First-principles data

Formula; Symmetry; Case; Theory; Remark; Result; lab value
SeOF₂; Pca2₁, orthorhombic; -; TASK; -; electron band mass 1.27 m_e; -
VFe₅S₈; Pm, monoclinic; (001)-plane biaxial strain: -0.8%; PBEsol; -; V/N 15 Å³ per atom; -
Mo2WCo5Ni4; Pmm2; at 2 GPa; r2SCAN; -; "d_max from Ni to its first coordination shell 2.578 Å; (V − V_0)/V_0 -0.717 %"; -
Fe₃Se₂; Cmcm, orthorhombic; -; PBEsol; doubtful; "ρ 8.149 g cm⁻³; lattice parameter b 11.41 Å"; -
Mg₃PN₃; P6₃/mmc, hexagonal; lattice parameters set to Mg₃BN₃ values; PET-OMat-S (machine-learned potential); -; compression modulus 114 GPa; -
SnGeSe2; Pm; -0.75% uniaxial strain along [010]; r2SCAN+rVV10; -; "a-axis lattice constant 9.169 Å; lattice parameter b 3.939 Å; lattice parameter c 11.31 Å; ρ 5.680 g cm⁻³; mean NN distance 2.629 Å; shortest Se–neighbor distance in the first coordination shell 2.545 Å"; -
Yb₂Sc₂O; P4/mmm, tetragonal; at a pressure of 8 GPa; MACE-MPA-0 (machine-learned potential); -; V/N 20 Å³ per atom; -
CoPt₃; Pm3̄m, cubic; uniaxially strained by +0.75% along [110]; MEAM (force field); -; "energy difference ΔE with respect to the unstrained lattice 0.506 meV atom⁻¹; uniaxial stress σ (positive in tension) 1.482 GPa"; -
Ni₃Ag; Pm3̄m, cubic; -; PBEsol; -; theoretical bandgap energy 0.0 eV; -
Ti₃Rh₆SnPb₂; Immm, orthorhombic; -; MACE-MPA-0 (machine-learned potential); -; lowest optical phonon frequency at Γ (imaginary shown as negative) 69.95 cm^-1; -
Al₄GeSb₂Se; I4̄2m, tetragonal; -; PBEsol; without LO-TO splitting; top zone-centre optical mode 351 cm^-1; -
Lu₃O; P6₃/mcm, hexagonal; -; HSE12s+SOC; -; DOS within ~0.2 eV of E_F 0.762 states/eV per atom; -
YLiO₂; P6₃/mmc, hexagonal; -; HSE06; -; "ρ 3.558 g cm⁻³; mean NN distance 1.898 Å; a-axis lattice constant 3.464 Å; lattice parameter c 11.48 Å; average Li-site bond length (2 nearest neighbors) 1.770 Å"; YLiO2 (phase not stated): density = 4.12 g/cm³
Ga7N5P2; I-4m2; -2% uniaxial strain along [001]; PET-OMAD-S (machine-learned potential); -; V/N 13 Å³ per atom; -
AgInP₂SeS₅; P1, triclinic; -; PET-MAD-S 1.6+D3(BJ) (machine-learned potential); -; "isotropic shear modulus μ (Hill approximation) 14.84 GPa; aggregate Young's modulus Y (VRH) 38.09 GPa; VRH Poisson's ratio 0.283"; -
PdPt3Si4; Pm; -; HISS; -; DOS within ~0.4 eV of E_F 0.196 states/eV per atom; -
Ni2CuTi5; Imm2; -; PBEsol; without LO-TO splitting; top zone-centre optical mode 292 cm^-1; -
ZrCrAl₆; P4/mmm, tetragonal; -; MACE-MPA-0 (machine-learned potential); without LO-TO splitting; top zone-centre optical mode 359 cm^-1; -
Pb₃ZnTe₄; R3̄m, rhombohedral; -; PET-MAD-S 1.6 (machine-learned potential); -; lowest optical phonon frequency at Γ (imaginary shown as negative) -36.98 cm^-1; -
Nb₄W₅Mo; P4/mmm, tetragonal; -; WC; -; DOS within ~0.2 eV of E_F 0.501 states/eV per atom; -
NaAlS₂; P3̄m1, trigonal; -; mTASK; -; theoretical bandgap energy 4.6 eV; -
Fe6GaTl; P4/mmm; -; PBEsol; -; "a-axis lattice constant 3.743 Å; lattice parameter c 7.214 Å; ρ 10.01 g cm⁻³; mean NN distance 2.549 Å; shortest Tl–neighbor distance in the first coordination shell 2.646 Å; d_max from Tl to its first coordination shell 2.684 Å"; -
Ca₆W₂N₆O; R3̄, rhombohedral; at a pressure of 6 GPa; AM05; -; electron band mass 1.29 m_e; -
Ti₅TaRu₆; Cmmm, orthorhombic; -3% (100) biaxial strain, out-of-plane dimension fixed; PBEsol; -; theoretical bandgap energy 0.0 eV; -
Re₂SSeTe₂; P3m1, trigonal; -; rVV10; without LO-TO splitting; top zone-centre optical mode 348 cm^-1; -
1T-PtS₂; -; shear strain of +6.75% between the [112̄0] and [0001] directions; HSE06+D3; -; theoretical bandgap energy 1.2 eV; unstrained PtS2 (P-3m1): band gap = 0.95 eV
CaBiPO₆; P312, trigonal; -; revTPSS; doubtful: it includes the strain energy of another functional's geometry; enthalpy of formation -1.8 eV per atom; -
Zn₂Sc₂S₂Se₃; P3̄m1, trigonal; -; LDA; -; theoretical direct gap E_g,dir 0.538 eV; -
C11b Cr₂Al; -; at a pressure of 2 GPa; HSE06; -; theoretical bandgap energy 0.0 eV; -
PtIn₂GeO₆; R3, rhombohedral; uniaxially strained by +3.6% along [0001]; r2SCAN; -; "energy difference ΔE with respect to the unstrained lattice 5.853 meV atom⁻¹; uniaxial stress σ (positive in tension) 4.495 GPa"; -
Cr₃Al₂B₂; Cmmm, orthorhombic; +2% (001) biaxial strain, out-of-plane dimension fixed; r2SCAN; not the ground state; net magnetic moment μ 0.5 Bohr magnetons per atom; -
K₂TlInSb₂; Cm, monoclinic; -; LDA; -; lowest optical phonon frequency at Γ (imaginary shown as negative) 51.48 cm^-1; -